Crystal  System  Method  Remark  Stable charge state in the p-type limit (EF at the top of the 4H-SiC valence band) [e]  Stable charge q for a Fermi energy at the 4H-SiC conduction-band edge [e]
regular C-C bond with added Cl in interface model 4 of SiO2 on the polar faces of 4H-SiC  1.1 Å inside 4H-SiC from interface 1, SiO2/4H-SiC on the (0001) Si face  HISS  one site in one model; shallow levels aren't counted; the passivant doesn't stay bonded at the defect; the defect moves or rebonds away from this site; its depth differs with its charge  1  -1